Simulation summary

At the DFT (r2SCAN) level, BaBiAs (No. 11) shows a heat of formation of -0.90 eV per atom. According to r2SCAN+rVV10, InFeCl6 (No. 2) has a heat of formation of -1.24 eV per atom. According to mBEEF, BaRuP (P4/nmm) has a heat of formation of -0.91 eV per atom. At the r2SCAN+D3(BJ) level, HfZr2S3Se3 (P3m1) shows a heat of formation of -1.73 eV per atom. At the DFT (LDA) level, BeZnTeS (No. 6) (remark: doubtful: it includes the strain energy of another functional's geometry) shows a heat of formation of -0.60 eV per atom. At the DFT (PBEsol) level, LaCu3Al2 (No. 191) shows a heat of formation of -0.31 eV per atom. According to BEEF-vdW, MgTi2Ir3 (P4/mmm) has a heat of formation of -0.78 eV per atom. According to DFT (LDA), MgTaRu2 (No. 123) has a heat of formation of -0.31 eV per atom. According to DFT (r2SCAN), SrCuBi (No. 109) has a heat of formation of -0.58 eV per atom. According to hybrid DFT (HSE06), Sc2SbAsO6 (No. 160) (remark: doubtful: it includes the strain energy of another functional's geometry) has a heat of formation of -2.45 eV per atom. According to DFT (LDA), MgY3C (No. 221) has a heat of formation of -0.23 eV per atom. According to DFT (PBEsol), FePbF6 (No. 148) has a heat of formation of -2.11 eV per atom. According to DFT (PBEsol), Sc2GeO (No. 194) has a heat of formation of -1.89 eV per atom. At the PET-OMAD-S (machine-learned potential) level, BaSr5S2Se4 (C2/m) shows a heat of formation of -2.10 eV per atom. At the DFT (PBEsol) level, Sr4AsP11 (No. 1) shows a heat of formation of -0.63 eV per atom. According to DFT (PBEsol), Zr3HfZn4 (No. 123) has a heat of formation of -0.28 eV per atom.